DFT results

We ran optB86b-vdW on the (0001) surface of hcp Pd (P63/mmc) (11.4 Å film) and found that its density of states within about 0.2 eV of the Fermi level is 2.354 states/eV per atom. When a neutral Al vacancy defect (next to 2 Co) in Al$_4$CoLa (No. 51) (24-atom simulation cell, with respect to the elemental phases) is calculated with DFT-PBEsol, the formation energy is 2.29 eV. We ran DFT-PBEsol on the (1 1 0) surface plane of rocksalt stannous selenide (14.7 Å thick film) and found that its surface energy is 0.44 J/m². We ran DFT-PBE on ZnCdO$_2$ (No. 156) (remark: doubtful: the gap is so narrow that the bands may be crossed or inverted) and found that its calculated smallest direct gap is 0.039 eV. When Ga$_2$InN$_3$ (No. 186) is calculated with DFT-r2SCAN, the lattice constant a is 3.303 Å and the lattice constant c is 16.25 Å. We ran DFT (LDA) on a sheet of Sb$_2$STe$_2$ (No. 160) (thickness 1 layer) (remark: doubtful) and found that its ionization energy is 5.97 eV. When a neutral Te vacancy defect (next to 3 Sb and 3 Sn) in a sheet of BiSnSbTe$_4$ (28-atom simulation cell, with respect to the elemental phases) is calculated with DFT-PBE, the formation energy is 1.84 eV. We ran DFT-PBE on a neutral vacancy in α-zirconium (No. 194) (36-atom simulation cell, with respect to the elemental phases) and found that its formation energy is 2.08 eV. In experiments on Zr (β (bcc), Im-3m), the vacancy formation energy is 1.75 eV. When a (100) film of InSb (indium monoantimonide) (thickness ≈ 12 Å, N substituted for the outermost Sb) is calculated with DFT-PBEsol, the mean distance to the nearest neighbour is 2.540 Å, the height between the outermost atoms is 7.146 Å and the distance from a replaced site to the nearest atom of the rest of the film is 2.041 Å. We ran DFT-PBE on a neutral Si vacancy defect (site 2 of 4) in SnSi$_4$C$_5$ (No. 156) (30-site supercell) (remark: doubtful: the moment doesn't fit the electron count, so bands are partly filled on this k-mesh) and found that its calculated widest gap near the Fermi level is 0.464 eV and its calculated gap between filled and empty levels is 0.000 eV. We ran revPBE+D3(BJ) on the (11$\bar{2}$0) surface plane of AlGaSb$_2$ (No. 160) (8.7 Å thick film) (remark: doubtful: it includes the strain energy of another functional's geometry) and found that its surface energy is 0.84 J/m². When In$_3$PAs$_2$ (No. 25) is calculated with DFT-r2SCAN, the lattice constant a is 4.273 Å, the lattice constant b is 12.82 Å, the lattice constant c is 6.031 Å, the density is 5.278 g/cm³, the mean distance to the nearest neighbour is 2.598 Å and the mean distance from As to its 4 nearest neighbours is 2.636 Å.